Crystal; System; Theory; Remark; Hf 4f7/2 BE (vs. E_vac of the adsorbate-free surface, one-point calibration to experiment) [eV]
hydroxylated monoclinic HfO₂(1̄11) surface (2.3 terminal OH/nm², 2.3 bridging OH/nm²); "surface Hf atom (bonded to 6 O, and to Cl of the adsorbate; 1.6 Å below the adsorbate-free surface's top heavy atom; one of 2 alike) beside intact adsorbed AlCl3, adsorbed at a surface density of 0.76 × 10¹⁴ per cm²"; HSE06 ΔSCF on r2SCAN+rVV10 geometries; "its lab check passed, but had no case like this; its calibration, in a metal, may not carry over; less sure for a transition metal in a compound"; 21.54